Calculated properties

| Crystal | Theory | Spacing [Å] |
|---|---|---|
| Nb(110)/NbB(111) stack | r2SCAN+rVV10 | 1.87 |
| Zn(0001)/β-silicon nitride-structured Si3N4(10−10) stack | r2SCAN+rVV10 | 2.22 |
| Rh(111)/Li2O(110) stack | r2SCAN+rVV10 | 2.23 |
| CuAu(101)/Mg-ended KMgF3(001) stack | r2SCAN+rVV10 | 2.48 |